First-principles data

Within r²SCAN, Fe on Ti's site in rutile TiO2 (P42/mnm) is found to have a net atomic charge of Fe from Bader analysis, defect charge state +3 of 1.97 e, a net atomic charge of Fe from Bader analysis, defect charge state +1 of 2.01 e, a net atomic charge of Fe from Bader analysis, defect charge state 0 of 1.98 e, a net atomic charge of Fe from Bader analysis, defect charge state -1 of 1.92 e and a net atomic charge of Fe from Bader analysis, defect charge state -2 of 1.62 e.